DFT results

Task: estimate the r2SCAN+rVV10 result for neutral lithium on the tantalum site (Li_Ta) in LiSr3TaO6 [R-3c] (44 atoms per supercell).
Answer: total spin moment per cell 4 μ_B and largest local spin magnetic moment μ_spin 0.600 μ_B

Task: estimate the LDA result for TaTcIrAl(110) [F-43m] (thickness t = 10.9 Å) (remark: doubtful: it includes the strain energy of another functional's geometry).
Answer: surface energy per unit area 2.99 J/m²